Simulation summary

formula	space group	case	theory	remark	result
rutile tin dioxide	P4_2/mnm, tetragonal	tungsten incorporated on the tin sublattice (W_Sn), charge +1, spin 1/2, about D2h symmetry	DFT-HSE06	sensitive to the k-mesh	total spin population on the O atoms 0.17 electrons; total spin population on the Sn atoms 0.07 electrons; total spin population on the W atoms 0.76 electrons
α-quartz silica	P3_221, trigonal	lead incorporated on the silicon sublattice (Pb_Si), -1 charge state, S = 1/2, symmetry close to C1	r2SCAN on HSE06 geometries	-	total spin population on the O atoms 0.67 electrons; total spin population on the Pb atoms 0.32 electrons; total spin population on the Si atoms 0.01 electrons
monoclinic zirconia	-	lead incorporated on the zirconium sublattice (Pb_Zr), +1 charge state, S = 1/2, symmetry close to C1	DD-PBE0 on HSE06 geometries	-	total spin population on the O atoms 1.04 electrons; total spin population on the Pb atoms 0.00 electrons; total spin population on the Zr atoms -0.04 electrons